crystal; symmetry; system; theory; remark; log10 of the equilibrium concentration of dissolved Ar in atoms per host atom at 100 °C; log10 of the equilibrium concentration of dissolved Ar in atoms per host atom at 400 °C; log10 of the equilibrium concentration of dissolved Ar in atoms per host atom at 800 °C
RuO₂ (ruthenium(IV) oxide); P4₂/mnm; interstitial argon atom, argon pressure of 1 bar, provided no compound is formed; r2SCAN+rVV10 on rescaled r2SCAN geometries; "not checked against measurements; run without spin, though r2SCAN would give the crystal moments; the small cell strains the interstitial, raising its energy"; -123.5; -71.5; -47.4